DFT results

When hexagonal As1 Hf4 P2 Sb1 (No. 187) is calculated with DFT-r2SCAN, the plasma energy ħω_p is 2.59 eV, the vF,rms is 4.94 ×10⁵ m/s, the product of resistivity and mean free path is 39.6 ×10⁻¹⁶ Ω m², the lowest plasma frequency ωp is 1.88 eV, the largest intraband plasma frequency is 2.88 eV and the electrical resistivity times electron mean free path (ρ·λ) for transport along the best axis is 32.7 ×10⁻¹⁶ Ω m².
When triclinic Ag2 As1 S4 Sn1 (No. 1) is calculated with DFT-r2SCAN, the plasma energy ħω_p is 2.12 eV, the vF,rms is 2.53 ×10⁵ m/s, the product of resistivity and mean free path is 28.9 ×10⁻¹⁶ Ω m², the lowest plasma frequency ωp is 1.55 eV, the largest intraband plasma frequency is 2.47 eV and the electrical resistivity times electron mean free path (ρ·λ) for transport along the best axis is 21.1 ×10⁻¹⁶ Ω m².
We ran DFT-r2SCAN on hexagonal Ac1 Rh3 Sn2 (No. 191) and found that its plasma energy ħω_p is 4.23 eV, its vF,rms is 6.46 ×10⁵ m/s, its product of resistivity and mean free path is 20.3 ×10⁻¹⁶ Ω m², its lowest plasma frequency ωp is 2.45 eV, its largest intraband plasma frequency is 6.45 eV and its electrical resistivity times electron mean free path (ρ·λ) for transport along the best axis is 9.86 ×10⁻¹⁶ Ω m².
When orthorhombic B2 Ti2 V1 (No. 71) is calculated with DFT-r2SCAN, the plasma energy ħω_p is 3.29 eV, the vF,rms is 2.92 ×10⁵ m/s, the product of resistivity and mean free path is 14.8 ×10⁻¹⁶ Ω m², the lowest plasma frequency ωp is 2.53 eV, the largest intraband plasma frequency is 3.88 eV and the electrical resistivity times electron mean free path (ρ·λ) for transport along the best axis is 10.9 ×10⁻¹⁶ Ω m².
We ran r2SCAN+rVV10 on orthorhombic Ga1 Se3 Sn1 (No. 36) and found that its plasma energy ħω_p is 2.00 eV, its vF,rms is 4.06 ×10⁵ m/s, its product of resistivity and mean free path is 51.2 ×10⁻¹⁶ Ω m², its lowest plasma frequency ωp is 0.90 eV, its largest intraband plasma frequency is 2.42 eV and its electrical resistivity times electron mean free path (ρ·λ) for transport along the best axis is 34.4 ×10⁻¹⁶ Ω m².
We ran DFT-r2SCAN on tetragonal Ca1 Ga3 Ir1 (No. 107) and found that its plasma energy ħω_p is 5.68 eV, its vF,rms is 7.15 ×10⁵ m/s, its product of resistivity and mean free path is 11.5 ×10⁻¹⁶ Ω m², its lowest plasma frequency ωp is 5.17 eV, its largest intraband plasma frequency is 5.91 eV and its electrical resistivity times electron mean free path (ρ·λ) for transport along the best axis is 10.6 ×10⁻¹⁶ Ω m².
We ran DFT-r2SCAN on hexagonal C1 Sb1 Sc2 (No. 194) and found that its plasma energy ħω_p is 4.52 eV, its vF,rms is 7.28 ×10⁵ m/s, its product of resistivity and mean free path is 20.8 ×10⁻¹⁶ Ω m², its lowest plasma frequency ωp is 1.30 eV, its largest intraband plasma frequency is 5.46 eV and its electrical resistivity times electron mean free path (ρ·λ) for transport along the best axis is 14.6 ×10⁻¹⁶ Ω m².
When hexagonal Y3 Zr4 (No. 176) is calculated with DFT-r2SCAN, the plasma energy ħω_p is 2.18 eV, the vF,rms is 1.92 ×10⁵ m/s, the product of resistivity and mean free path is 23.4 ×10⁻¹⁶ Ω m², the lowest plasma frequency ωp is 1.96 eV, the largest intraband plasma frequency is 2.28 eV and the electrical resistivity times electron mean free path (ρ·λ) for transport along the best axis is 22.1 ×10⁻¹⁶ Ω m².
When monoclinic Ca8 Ni1 Zn2 (No. 12) is calculated with DFT-r2SCAN, the plasma energy ħω_p is 2.78 eV, the vF,rms is 3.68 ×10⁵ m/s, the product of resistivity and mean free path is 25.6 ×10⁻¹⁶ Ω m², the lowest plasma frequency ωp is 2.48 eV, the largest intraband plasma frequency is 3.02 eV and the electrical resistivity times electron mean free path (ρ·λ) for transport along the best axis is 23.2 ×10⁻¹⁶ Ω m².
When monoclinic Fe2 V5 (No. 12) is calculated with DFT-r2SCAN, the plasma energy ħω_p is 3.43 eV, the vF,rms is 2.86 ×10⁵ m/s, the product of resistivity and mean free path is 13.5 ×10⁻¹⁶ Ω m², the lowest plasma frequency ωp is 2.98 eV, the largest intraband plasma frequency is 3.67 eV and the electrical resistivity times electron mean free path (ρ·λ) for transport along the best axis is 12.0 ×10⁻¹⁶ Ω m².
When orthorhombic Mo1 Ta3 W2 (No. 65) is calculated with DFT-r2SCAN, the plasma energy ħω_p is 7.21 eV, the vF,rms is 6.59 ×10⁵ m/s, the product of resistivity and mean free path is 7.20 ×10⁻¹⁶ Ω m², the lowest plasma frequency ωp is 6.77 eV, the largest intraband plasma frequency is 7.72 eV and the electrical resistivity times electron mean free path (ρ·λ) for transport along the best axis is 6.60 ×10⁻¹⁶ Ω m².
We ran r2SCAN+rVV10 on Ba2Ni2Si (R-3m) and found that its plasma energy ħω_p is 3.48 eV, its vF,rms is 4.66 ×10⁵ m/s, its product of resistivity and mean free path is 21.1 ×10⁻¹⁶ Ω m², its lowest plasma frequency ωp is 1.55 eV, its largest intraband plasma frequency is 4.12 eV and its electrical resistivity times electron mean free path (ρ·λ) for transport along the best axis is 15.7 ×10⁻¹⁶ Ω m².
When tetragonal Li1 Sr6 Tl1 (No. 139) is calculated with DFT-r2SCAN, the plasma energy ħω_p is 1.97 eV, the vF,rms is 3.97 ×10⁵ m/s, the product of resistivity and mean free path is 53.8 ×10⁻¹⁶ Ω m², the lowest plasma frequency ωp is 0.59 eV, the largest intraband plasma frequency is 2.38 eV and the electrical resistivity times electron mean free path (ρ·λ) for transport along the best axis is 37.3 ×10⁻¹⁶ Ω m².
We ran DFT-r2SCAN on Pd2Cu4Au3 (C2/m) and found that its plasma energy ħω_p is 6.52 eV, its vF,rms is 8.58 ×10⁵ m/s, its product of resistivity and mean free path is 10.4 ×10⁻¹⁶ Ω m², its lowest plasma frequency ωp is 6.14 eV, its largest intraband plasma frequency is 6.83 eV and its electrical resistivity times electron mean free path (ρ·λ) for transport along the best axis is 9.92 ×10⁻¹⁶ Ω m².
When tetragonal Ba1 In1 Mg2 Sn1 (No. 129) is calculated with DFT-r2SCAN, the plasma energy ħω_p is 3.74 eV, the vF,rms is 7.16 ×10⁵ m/s, the product of resistivity and mean free path is 30.1 ×10⁻¹⁶ Ω m², the lowest plasma frequency ωp is 1.19 eV, the largest intraband plasma frequency is 4.51 eV and the electrical resistivity times electron mean free path (ρ·λ) for transport along the best axis is 21.3 ×10⁻¹⁶ Ω m².
When tetragonal Ga1 In2 Ti9 (No. 123) is calculated with DFT-r2SCAN, the plasma energy ħω_p is 2.86 eV, the vF,rms is 3.02 ×10⁵ m/s, the product of resistivity and mean free path is 19.5 ×10⁻¹⁶ Ω m², the lowest plasma frequency ωp is 2.61 eV, the largest intraband plasma frequency is 2.98 eV and the electrical resistivity times electron mean free path (ρ·λ) for transport along the best axis is 17.8 ×10⁻¹⁶ Ω m².
We ran DFT-r2SCAN on tetragonal Ir1 La2 Pd3 Si4 (No. 115) and found that its plasma energy ħω_p is 3.77 eV, its vF,rms is 4.27 ×10⁵ m/s, its product of resistivity and mean free path is 15.9 ×10⁻¹⁶ Ω m², its lowest plasma frequency ωp is 1.72 eV, its largest intraband plasma frequency is 4.45 eV and its electrical resistivity times electron mean free path (ρ·λ) for transport along the best axis is 11.5 ×10⁻¹⁶ Ω m².
When Ca8Pt2In (C2/m) is calculated with DFT-r2SCAN, the plasma energy ħω_p is 2.44 eV, the vF,rms is 3.44 ×10⁵ m/s, the product of resistivity and mean free path is 30.3 ×10⁻¹⁶ Ω m², the lowest plasma frequency ωp is 2.27 eV, the largest intraband plasma frequency is 2.73 eV and the electrical resistivity times electron mean free path (ρ·λ) for transport along the best axis is 25.0 ×10⁻¹⁶ Ω m².
When tetragonal Nb4 Ni1 Si1 (No. 124) is calculated with DFT-r2SCAN, the plasma energy ħω_p is 2.71 eV, the vF,rms is 2.25 ×10⁵ m/s, the product of resistivity and mean free path is 16.2 ×10⁻¹⁶ Ω m², the lowest plasma frequency ωp is 2.27 eV, the largest intraband plasma frequency is 3.43 eV and the electrical resistivity times electron mean free path (ρ·λ) for transport along the best axis is 10.6 ×10⁻¹⁶ Ω m².
When tetragonal Hg5 Pd2 (No. 127) is calculated with DFT-r2SCAN, the plasma energy ħω_p is 5.31 eV, the vF,rms is 7.09 ×10⁵ m/s, the product of resistivity and mean free path is 13.8 ×10⁻¹⁶ Ω m², the lowest plasma frequency ωp is 5.21 eV, the largest intraband plasma frequency is 5.36 eV and the electrical resistivity times electron mean free path (ρ·λ) for transport along the best axis is 12.5 ×10⁻¹⁶ Ω m².
We ran DFT-r2SCAN on orthorhombic Ga4 La3 Zn4 (No. 71) and found that its plasma energy ħω_p is 3.14 eV, its vF,rms is 4.12 ×10⁵ m/s, its product of resistivity and mean free path is 22.4 ×10⁻¹⁶ Ω m², its lowest plasma frequency ωp is 2.29 eV, its largest intraband plasma frequency is 3.70 eV and its electrical resistivity times electron mean free path (ρ·λ) for transport along the best axis is 17.8 ×10⁻¹⁶ Ω m².
When tetragonal Ba1 In1 Mg1 Sn2 (No. 119) is calculated with DFT-r2SCAN, the plasma energy ħω_p is 3.96 eV, the vF,rms is 7.08 ×10⁵ m/s, the product of resistivity and mean free path is 23.7 ×10⁻¹⁶ Ω m², the lowest plasma frequency ωp is 2.96 eV, the largest intraband plasma frequency is 5.43 eV and the electrical resistivity times electron mean free path (ρ·λ) for transport along the best axis is 13.4 ×10⁻¹⁶ Ω m².
When monoclinic Ge1 Ir1 S4 (No. 12) is calculated with r2SCAN+rVV10, the plasma energy ħω_p is 2.62 eV, the vF,rms is 2.45 ×10⁵ m/s, the product of resistivity and mean free path is 18.8 ×10⁻¹⁶ Ω m², the lowest plasma frequency ωp is 1.65 eV, the largest intraband plasma frequency is 3.11 eV and the electrical resistivity times electron mean free path (ρ·λ) for transport along the best axis is 14.0 ×10⁻¹⁶ Ω m².
We ran DFT-r2SCAN on tetragonal Ca1 Sc1 Sn1 (No. 129) and found that its plasma energy ħω_p is 1.03 eV, its vF,rms is 2.87 ×10⁵ m/s, its product of resistivity and mean free path is 135 ×10⁻¹⁶ Ω m², its lowest plasma frequency ωp is 0.80 eV, its largest intraband plasma frequency is 1.13 eV and its electrical resistivity times electron mean free path (ρ·λ) for transport along the best axis is 115 ×10⁻¹⁶ Ω m².
We ran r2SCAN+rVV10 on triclinic Cl5 Hf1 Hg2 (No. 2) and found that its plasma energy ħω_p is 2.43 eV, its vF,rms is 10.1 ×10⁵ m/s, its product of resistivity and mean free path is 84.3 ×10⁻¹⁶ Ω m², its lowest plasma frequency ωp is 0.15 eV, its largest intraband plasma frequency is 4.17 eV and its electrical resistivity times electron mean free path (ρ·λ) for transport along the best axis is 28.7 ×10⁻¹⁶ Ω m².
We ran r2SCAN+rVV10 on monoclinic Ag3 Se4 Te2 (No. 12) and found that its plasma energy ħω_p is 3.25 eV, its vF,rms is 5.64 ×10⁵ m/s, its product of resistivity and mean free path is 28.8 ×10⁻¹⁶ Ω m², its lowest plasma frequency ωp is 1.36 eV, its largest intraband plasma frequency is 4.95 eV and its electrical resistivity times electron mean free path (ρ·λ) for transport along the best axis is 13.4 ×10⁻¹⁶ Ω m².
When tetragonal Al4 Pt1 Sr2 Zn3 (No. 115) is calculated with DFT-r2SCAN, the plasma energy ħω_p is 5.29 eV, the vF,rms is 7.22 ×10⁵ m/s, the product of resistivity and mean free path is 13.1 ×10⁻¹⁶ Ω m², the lowest plasma frequency ωp is 4.11 eV, the largest intraband plasma frequency is 5.80 eV and the electrical resistivity times electron mean free path (ρ·λ) for transport along the best axis is 10.8 ×10⁻¹⁶ Ω m².
When tetragonal Ca2 Ni1 Pt3 Sb4 (No. 115) is calculated with DFT-r2SCAN, the plasma energy ħω_p is 3.95 eV, the vF,rms is 5.37 ×10⁵ m/s, the product of resistivity and mean free path is 18.5 ×10⁻¹⁶ Ω m², the lowest plasma frequency ωp is 3.49 eV, the largest intraband plasma frequency is 4.16 eV and the electrical resistivity times electron mean free path (ρ·λ) for transport along the best axis is 16.2 ×10⁻¹⁶ Ω m².
We ran DFT-r2SCAN on YSn2 (Cmmm) and found that its plasma energy ħω_p is 4.48 eV, its vF,rms is 7.50 ×10⁵ m/s, its product of resistivity and mean free path is 19.3 ×10⁻¹⁶ Ω m², its lowest plasma frequency ωp is 3.96 eV, its largest intraband plasma frequency is 4.84 eV and its electrical resistivity times electron mean free path (ρ·λ) for transport along the best axis is 16.8 ×10⁻¹⁶ Ω m².
We ran DFT-r2SCAN on orthorhombic Au3 Cd1 Rb4 (No. 25) and found that its plasma energy ħω_p is 2.57 eV, its vF,rms is 5.84 ×10⁵ m/s, its product of resistivity and mean free path is 45.6 ×10⁻¹⁶ Ω m², its lowest plasma frequency ωp is 1.06 eV, its largest intraband plasma frequency is 3.35 eV and its electrical resistivity times electron mean free path (ρ·λ) for transport along the best axis is 29.0 ×10⁻¹⁶ Ω m².
We ran DFT-r2SCAN on double perovskite Sr2LuIrO6 and found that its plasma energy ħω_p is 1.73 eV, its vF,rms is 2.12 ×10⁵ m/s, its product of resistivity and mean free path is 38.7 ×10⁻¹⁶ Ω m², its lowest plasma frequency ωp is 1.64 eV, its largest intraband plasma frequency is 1.82 eV and its electrical resistivity times electron mean free path (ρ·λ) for transport along the best axis is 35.1 ×10⁻¹⁶ Ω m².
We ran DFT-r2SCAN on Nb5Pd4P4 (I4/m) and found that its plasma energy ħω_p is 2.59 eV, its vF,rms is 3.07 ×10⁵ m/s, its product of resistivity and mean free path is 23.9 ×10⁻¹⁶ Ω m², its lowest plasma frequency ωp is 2.55 eV, its largest intraband plasma frequency is 2.67 eV and its electrical resistivity times electron mean free path (ρ·λ) for transport along the best axis is 22.9 ×10⁻¹⁶ Ω m².